First-principles data

Compound; Space group; System; Theory; Result
Au2MgZn; P4/mmm; on the lattice of Au2AgZn; SOGGA; density of states within about 0.2 eV of the Fermi level 0.246 states/eV per atom
CoO₆PbRu; P312; under 2 GPa; v2-sregTM; "density of states within about 0.2 eV of the Fermi level 0.326 states/eV per atom; spin polarisation near the Fermi level 55.37 %; largest spin moment on one atom 0.923 μB"
Au₂BIn₂; Immm; -; rVV10; density of states within about 0.2 eV of the Fermi level 0.307 states/eV per atom
BaCaIr2Ge6; Amm2; at 6 GPa; r2SCAN; density of states within about 0.2 eV of the Fermi level 0.345 states/eV per atom